Calculated properties

crystal & symmetry & system & theory & N(E) within ~0.4 eV of E$_{F}$ [states/eV per atom] & near-E$_{F}$ spin polarization [%] & total spin moment per cell [μB] & largest single-site spin moment (m$_{max}$) [μB] \\
\hline
Fe$_{2}$Pt$_{3}$Ni$_{3}$ & P4mm & Au incorporated on the Ni sublattice (next to 4 Fe, 6 Ni and 2 Pt), 16.7% Au-doped & r²SCAN & 0.692 & -52.31 & 19.34 & 3.383 \\